PBE0-D3(BJ) predicts that the gas-phase reaction Ni(CO)3(thf) → Ni(CO)2(thf) + CO (thf: tetrahydrofuran) (remark: this method missed its lab check) has a bond dissociation energy at 298 K (as an enthalpy) of 107.6 kJ mol⁻¹ and a ΔS of reaction at T = 298 K and p = 1 bar of 144 J/(mol K). PBE0-D3(BJ) predicts that the gas-phase reaction ZnCl(NEt2) → Zn(NEt2) + Cl has a bond dissociation energy at 298 K (as an enthalpy) of 447.5 kJ mol⁻¹ and a ΔS of reaction at T = 298 K and p = 1 bar of 136 J/(mol K). ωB97M-V//PBE0-D3(BJ) gives the gas-phase reaction Pt(CO)3(NH3) → Pt(CO)3 + NH3 (remark: not checked against measurements) a bond dissociation energy at 298 K (as an enthalpy) of 13.7 kJ mol⁻¹, a free energy change ΔG for the reaction at 298 K, 1 bar of -23 kJ mol⁻¹, a free energy change ΔG for the reaction at 500 K, 1 bar of -51 kJ mol⁻¹ and a free energy change ΔG for the reaction at 700 K, 1 bar of -78 kJ mol⁻¹. ωB97M(2)//PBE0-D3(BJ) gives the gas-phase reaction MoCl4(NMe2) → MoCl3(NMe2) + Cl a bond dissociation energy at 298 K (as an enthalpy) of 234.9 kJ mol⁻¹. PBE0-D3(BJ) predicts that the gas-phase reaction Y(OH)3 → Y(OH)2 + OH (remark: not checked against measurements) has a bond dissociation energy at 298 K (as an enthalpy) of 496.7 kJ mol⁻¹ and a ΔS of reaction at T = 298 K and p = 1 bar of 148 J/(mol K). CCSD(T)//PBE0-D3(BJ) gives the gas-phase reaction SnEtCl3 → SnEtCl2 + Cl a bond dissociation energy at 298 K (as an enthalpy) of 362.9 kJ mol⁻¹. r²SCAN-D4//PBE0-D3(BJ) gives the gas-phase reaction RuO → Ru + O (remark: not checked against measurements; spin-orbit coupling is treated only roughly) a bond dissociation energy at 298 K (as an enthalpy) of 504.1 kJ mol⁻¹. ωB97M(2)//PBE0-D3(BJ) gives the gas-phase reaction SnCl4(SMe2) → SnCl4 + Me2S (remark: not checked against measurements) a bond dissociation energy at 298 K (as an enthalpy) of 44.6 kJ mol⁻¹. ωB97M(2)//PBE0-D3(BJ) predicts that the gas-phase reaction Si(nBu)F3 → SiF3 + nBu has a bond dissociation energy at 298 K (as an enthalpy) of 415.3 kJ mol⁻¹. ωB97M(2)//PBE0-D3(BJ) predicts that the gas-phase reaction MnH(CO)5 → Mn(CO)5 + H (remark: not checked against measurements) has a bond dissociation energy at 298 K (as an enthalpy) of 290.1 kJ mol⁻¹. r²SCAN-D4//PBE0-D3(BJ) gives the gas-phase reaction GaBr3(thf) → GaBr3 + THF (thf: tetrahydrofuran) (remark: this method missed its lab check) a bond dissociation energy at 298 K (as an enthalpy) of 105.9 kJ mol⁻¹. CCSD(T)//PBE0-D3(BJ) predicts that the gas-phase reaction TaEt4 → TaEt3 + Et (remark: a ground state's spin is unsure) has a bond dissociation energy at 298 K (as an enthalpy) of 265.8 kJ mol⁻¹. PBE0-D3(BJ) gives the gas-phase reaction In(tfac)3 → In(tfac)2 + tfac (tfac: trifluoroacetylacetonato) (remark: not checked against measurements) a bond dissociation energy at 298 K (as an enthalpy) of 364.3 kJ mol⁻¹ and a ΔS of reaction at T = 298 K and p = 1 bar of 219 J/(mol K). r²SCAN-D4//PBE0-D3(BJ) predicts that the gas-phase reaction SnMe3(NHiPr) → SnMe3 + NHiPr (remark: not checked against measurements) has a bond dissociation energy at 298 K (as an enthalpy) of 270.7 kJ mol⁻¹. CCSD(T)//PBE0-D3(BJ) predicts that the gas-phase reaction In(SiH3)Cl2 → InCl2 + SiH3 (remark: not checked against measurements) has a bond dissociation energy at 298 K (as an enthalpy) of 256.7 kJ mol⁻¹. r²SCAN-D4//PBE0-D3(BJ) gives the gas-phase reaction W(CO)5(N2) → W(CO)5 + N2 (remark: this method missed its lab check) a bond dissociation energy at 298 K (as an enthalpy) of 109.1 kJ mol⁻¹. CCSD(T)//PBE0-D3(BJ) gives the gas-phase reaction GeMe3F → GeMe3 + F a bond dissociation energy at 298 K (as an enthalpy) of 560.9 kJ mol⁻¹. PBE0-D3(BJ) predicts that the gas-phase reaction ZnMeEt → ZnMe + Et (remark: the same calculation in ωB97M-V missed its lab check) has a bond dissociation energy at 298 K (as an enthalpy) of 267.2 kJ mol⁻¹ and a ΔS of reaction at T = 298 K and p = 1 bar of 161 J/(mol K). PBE0-D3(BJ) gives the gas-phase reaction Ir(acac)(chd) → Ir(chd) + acac (acac: acetylacetonato, chd: 1,3-cyclohexadiene) (remark: not checked against measurements) a bond dissociation energy at 298 K (as an enthalpy) of 492.4 kJ mol⁻¹ and a ΔS of reaction at T = 298 K and p = 1 bar of 223 J/(mol K). CCSD(T)//PBE0-D3(BJ) predicts that the gas-phase reaction VFCl3 → VCl3 + F (remark: the program warned about an electronic state) has a bond dissociation energy at 298 K (as an enthalpy) of 455.4 kJ mol⁻¹. PBE0-D3(BJ) predicts that the gas-phase reaction V(NCO)4 → V(NCO)3 + NCO (remark: not checked against measurements) has a bond dissociation energy at 298 K (as an enthalpy) of 320.6 kJ mol⁻¹ and a ΔS of reaction at T = 298 K and p = 1 bar of 157 J/(mol K). ωB97M-V//PBE0-D3(BJ) predicts that the gas-phase reaction HfCl3(NEt2) → HfCl2(NEt2) + Cl (remark: not checked against measurements) has a bond dissociation energy at 298 K (as an enthalpy) of 515.9 kJ mol⁻¹, a free energy change ΔG for the reaction at 298 K, 1 bar of 474 kJ mol⁻¹, a free energy change ΔG for the reaction at 500 K, 1 bar of 445 kJ mol⁻¹ and a free energy change ΔG for the reaction at 700 K, 1 bar of 415 kJ mol⁻¹. PBE0-D3(BJ) gives the gas-phase reaction Cr(mmp)3 → Cr(mmp)2 + mmp (mmp: 1-methoxy-2-methyl-2-propoxo) (remark: not checked against measurements) a bond dissociation energy at 298 K (as an enthalpy) of 295.1 kJ mol⁻¹ and a ΔS of reaction at T = 298 K and p = 1 bar of 243 J/(mol K). PBE0-D3(BJ) gives the gas-phase reaction ReI → Re + I (remark: a ground state's spin is unsure) a bond dissociation energy at 298 K (as an enthalpy) of 223.1 kJ mol⁻¹ and a ΔS of reaction at T = 298 K and p = 1 bar of 81 J/(mol K).